Simulation summary

Formula, Space group, Case, Method, Surface energy [J/m²]
half-Heusler NiSnTi (2 1 0), "F-43m, no. 216", no spin, r²SCAN, 2.15